According to r2SCAN on r2SCAN+rVV10 geometries, a surface Ir atom (bonded to 9 Ir, and to Hf of the adsorbate; level with the adsorbate-free surface's top heavy atom; one of 2 alike) beside intact adsorbed Hf(NMe2)4 on bare Ir(111) slab (areal coverage of 0.98 per square nanometer) has a Bader charge of Ir (ground state) of -0.31 e and a Bader charge of Ir (with the core hole, counting its charge) of -0.44 e.